Simulation summary

1. In3NAs2 (P3m1): PBE electronic density of states near the Fermi level (within about 0.4 eV) 0.124 states/eV per atom
2. TiSi (Cmmm): r2SCAN+SOC electronic density of states near the Fermi level (within about 0.4 eV) 0.547 states/eV per atom